FePSe in P2$_{1}$/c, Pb$_\text{P}$ defect, substituted fraction x = 1/12 by GGA-PBEsol -> substitution energy 2.70 eV
alpha-nickel molybdate in C2/m, Pt$_\text{Ni}$ defect (site 2 of 2), substituted fraction x = 1/4 by LDA (remark: doubtful: it includes the strain energy of another functional's geometry) -> substitution energy 2.49 eV
ordered Sn$_{0.25}$Ge$_{0.75}$ in P$\bar{1}$, In$_\text{Sn}$ defect (next to 2 Ge and 2 Sn), substituted fraction x = 1/8 by SevenNet-0 (machine-learned potential) -> substitution energy 0.14 eV
BiAsSe in Pnma, Te$_\text{As}$ defect, substituted fraction x = 1/8 by PET-MAD-S 1.6 (machine-learned potential) -> substitution energy -0.03 eV
HfP$_{2}$S$_{6}$ in Fdd2, Sn$_\text{P}$ defect, substituted fraction x = 1/8 by GGA-PBEsol -> substitution energy 1.60 eV
Cu3AsS4 in I-42m, Al substituting for Cu (site 1 of 2), 1 in 12 by WC (remark: doubtful: it includes the strain energy of another functional's geometry) -> substitution energy -1.57 eV
Ca2Rh3Zn in R-3m, Ga substituting for Zn, 1 in 4 by GGA-PBEsol -> substitution energy -0.80 eV
HgCu$_{2}$GeSe$_{2}$Te$_{2}$ in C2, Au$_\text{Hg}$ defect, substituted fraction x = 1/4 by r²SCAN -> substitution energy 0.49 eV
ordered In$_{0.375}$Al$_{0.625}$P in R3m, Sb$_\text{P}$ defect (site 1 of 8), substituted fraction x = 1/24 by mBEEF (remark: doubtful: it includes the strain energy of another functional's geometry) -> substitution energy 1.31 eV
Rh$_{3}$BaB$_{2}$ in P6/mmm, Ni$_\text{Rh}$ defect, substituted fraction x = 1/18 by r²SCAN -> substitution energy 1.14 eV
Ta5Si3 in Fmmm, Sn substituting for Si (site 1 of 3), 1 in 12 by PET-OMat-S (machine-learned potential) -> substitution energy 1.62 eV
Zn$_{2}$Au$_{2}$LaBa in P$\bar{3}$m1, In$_\text{Zn}$ defect, substituted fraction x = 1/8 by optPBE-vdW (remark: doubtful: it includes the strain energy of another functional's geometry) -> substitution energy 0.08 eV
CdGe$_{2}$O$_{5}$ in P$\bar{1}$, Bi$_\text{Cd}$ defect, substituted fraction x = 1/4 by LDA (remark: doubtful: it includes the strain energy of another functional's geometry) -> substitution energy 1.46 eV
ordered Mg$_{0.4}$Cd$_{0.4}$Zn$_{0.2}$S in Imm2, As$_\text{S}$ defect (site 5 of 5), substituted fraction x = 1/15 by HSE (remark: doubtful: it includes the strain energy of another functional's geometry) -> substitution energy 3.06 eV
Sn$_{3}$Ge$_{4}$Si$_{5}$ in Pm, Pb$_\text{Si}$ defect (site 3 of 5), substituted fraction x = 1/10 by r2SCAN+rVV10 -> substitution energy 0.71 eV
InIr$_{2}$W in P4/mmm, Al$_\text{In}$ defect, substituted fraction x = 1/8 by r2SCAN+SOC -> substitution energy -1.06 eV
PtS in P42/m, Mg substituting for Pt (site 3 of 3), 1 in 16 by HSE (remark: doubtful: it includes the strain energy of another functional's geometry) -> substitution energy -1.47 eV
Cu$_{5}$Rh$_{4}$ in I4/mmm, Al$_\text{Cu}$ defect (next to 4 Cu and 8 Rh), substituted fraction x = 1/15 by SevenNet-0 (machine-learned potential) -> substitution energy -2.56 eV
Hg$_{3}$SnSe$_{4}$ in I$\bar{4}$2m, In$_\text{Sn}$ defect, substituted fraction x = 1/4 by LDA -> substitution energy -0.73 eV
V$_{2}$ZrB$_{2}$ in I4/mmm, Nb$_\text{V}$ defect, substituted fraction x = 1/10 by r2SCAN+SOC -> substitution energy 0.68 eV
LaAg8Te6 in R-3, Sb substituting for Ag (7-fold site), 1 in 16 by r²SCAN -> substitution energy 0.27 eV
EuRbS$_{2}$ in R$\bar{3}$m, As$_\text{S}$ defect, substituted fraction x = 1/14 by GGA-PBEsol -> substitution energy 2.57 eV
hexagonal CoMnGe in P6$_{3}$/mmc, Au$_\text{Mn}$ defect, substituted fraction x = 1/12 by GGA-PBEsol -> substitution energy 1.10 eV
Sc2ZnAl2 in P4/mbm, Sn substituting for Al, 1 in 16 by OFR2 (remark: doubtful: it includes the strain energy of another functional's geometry) -> substitution energy -0.15 eV
famatinite-type Cu$_{3}$SbSe$_{4}$, Ir$_\text{Sb}$ defect, substituted fraction x = 1/4 by LDA (remark: doubtful: it includes the strain energy of another functional's geometry) -> substitution energy 1.58 eV
Pb$_{3}$InZr$_{5}$ in P6$_{3}$/mcm, Ga$_\text{In}$ defect, substituted fraction x = 1/4 by r2SCAN+rVV10 (remark: doubtful: it includes the strain energy of another functional's geometry) -> substitution energy -0.93 eV
Sc$_{4}$P$_{3}$Te in P6$_{3}$/mmc, N$_\text{P}$ defect (site 1 of 2), substituted fraction x = 1/18 by HSE -> substitution energy 1.08 eV
In$_{2}$CuCo in P6/mmm, Mg$_\text{In}$ defect (next to 6 Cu), substituted fraction x = 1/18 by MACE-MPA-0 (machine-learned potential) -> substitution energy -0.23 eV
GaAlN2 in R3m, C substituting for N (next to 1 Al and 3 Ga), 1 in 16 by r²SCAN -> substitution energy 3.96 eV
scandium monosulfide in P6$_{3}$/mmc, W$_\text{Sc}$ defect, substituted fraction x = 1/16 by r²SCAN -> substitution energy 5.28 eV
Ca$_{2}$Ba$_{2}$As$_{2}$O in I4/mmm, Ge$_\text{As}$ defect, substituted fraction x = 1/10 by r²SCAN -> substitution energy 2.55 eV
Y3Tl in R-3m, Hg substituting for Tl, under +0.75% of biaxial strain in the (111) plane, 1 in 9 by r²SCAN -> substitution energy 0.13 eV